Computed values

compound  space group  method  volume [Å³/atom]
TaV2C2  C2/m  r²SCAN  11.2
CoNi2  No. 62  r²SCAN  10.6